Calculated properties

rhombohedral CsTlPb2F6 (cesium thallium lead fluoride) (No. 146) / GGA-PBE / volume 22.5 Å³ per atom
AuNi2 (Immm) / GGA-PBEsol / volume 12.6 Å³ per atom